## Mg2PN3 (Cmc21), Al on Mg's site
r2SCAN with HSE06 band edges results
remark: further charges may be stable
unpaired electrons (charge +1): 0.00
unpaired electrons (charge 0): 1

## hexagonal Ca3 In3 Ir1 Sn2 (#189), (10$\bar{1}$0) surface plane, terminated by Ca over Sn
r2SCAN meta-GGA results
outer atoms move out from slab middle (Ca): -0.09 Å

## tetragonal Ag1 Cu1 Ga2 Se4 (#82), (102) surface plane, terminated by Se over AgCuGa$_{2}$Se$_{2}$, from the bulk band edges
HSE06 hybrid DFT results
ionization potential: 5.78 eV

## monoclinic Ba1 Mn3 O6 (#12)
r2SCAN+U results
formation energy: -2.22 eV per atom

## triclinic ordered CuIn$_{0.5}$Al$_{0.5}$Se$_{0.5}$S$_{1.5}$ (#1), (10$\bar{1}$) surface plane, terminated by Cu over Se, from the bulk band edges
HSE06 hybrid DFT results
ionization potential: 5.72 eV

## monoclinic Cu2 Hg1 S2 Si1 Te2 (#5), Eu atom occupying a Hg lattice site (Eu$_{\mathrm{Hg}}$), in the growth that favours it most
r2SCAN with HSE06 band edges results
formation energy with Fermi level in mid gap: 0.70 eV

## hexagonal Ca1 Zn5 (#191), (10$\bar{1}$0) surface plane, terminated by a half-occupied layer of CaZn over Zn
r2SCAN meta-GGA results
surface energy: 1.17 J/m²

## beta-Ga2O3 (C2/m), Mg on Ga's site next to Zn on Ga's site
HSE06 hybrid DFT results
binding energy (positive if they attract) (Mg_Ga(0) + Zn_Ga(0) → Mg_Ga–Zn_Ga(0)): 0.39 eV
binding energy (positive if they attract) (Mg_Ga(-1) + Zn_Ga(0) → Mg_Ga–Zn_Ga(-1)): 0.19 eV
binding energy (positive if they attract) (Mg_Ga(-1) + Zn_Ga(-1) → Mg_Ga–Zn_Ga(-2)): -0.43 eV

## HoTl3 (Pm-3m), (100) surface, ending in HoTl over 2 Tl
r2SCAN meta-GGA results
work function: 3.54 eV

## tetragonal garnet calcium metagermanate, Ge vacancy defect (Vac$_{\mathrm{Ge}}$), site 4b at 0 0.25 0.62, in the growth that favours it most
r2SCAN with HSE06 band edges results
formation energy with Fermi level in mid gap: 5.25 eV

## tetragonal Ga4 Sc1 Ti2 (#139), (100) surface plane, terminated by 2 Ga over ScTi$_{2}$
r2SCAN meta-GGA results
surface energy: 1.78 J/m²

## Ho2O3 (Ia-3), (110) surface, ending in Ho over Ho3O6, from the bulk band edges
r2SCAN meta-GGA results
remark: 4f levels left out
electron affinity: 0.65 eV

## monoclinic Au4 Sb2 Sr3 (#12), (010) surface plane, terminated by Au4 Sb2 Sr3 over Au4 Sb2 Sr3
r2SCAN+rVV10 results
outer atoms move out from slab middle (Au): -0.16 Å
outer atoms move out from slab middle (Sb): 0.24 Å

## orthorhombic Al1 Ho1 Pt1 (#62), (001) surface plane, terminated by Ho over Pt
r2SCAN meta-GGA results
outer atoms move out from slab middle (Ho): -0.07 Å

## Zn2BeO3 (Imm2), Be vacancy
r2SCAN with HSE06 band edges results
remark: further charges may be stable
zero phonon line (electron capture at charge -1): 1.73 eV
relaxation energy (electron capture at charge -1): 0.67 eV
mean phonon energy (electron capture at charge -1): 57 meV
lower bound on the Huang Rhys factor (electron capture at charge -1): 11.6
classical barrier to nonradiative capture (electron capture at charge -1): 0.42 eV
emission peak if radiative (electron capture at charge -1): 1.06 eV

## tetragonal Cu6 Nb1 Te8 V1 (#111), Nb vacancy defect (Va$_{\mathrm{Nb}}$)
r2SCAN+rVV10 with HSE06 band edges results
remark: further charges may be stable
transition level above valence band (+1/0): 0.27 eV
transition level below conduction band (+1/0): 1.08 eV
transition level above valence band (0/-1): 0.63 eV
transition level below conduction band (0/-1): 0.72 eV
transition level above valence band (-1/-2): 0.98 eV
transition level below conduction band (-1/-2): 0.37 eV